Simulation summary

A (110)-cut slab of PdNi (film thickness ~9 Å, {100}-oriented with respect to the parent cubic axes) was studied in r2SCAN meta-GGA, where its density of states within about 0.2 eV of the Fermi level equals 1.166 states/eV per atom, its spin polarisation near the Fermi level equals -75.60 % and its largest spin moment on one atom equals 1.074 μB.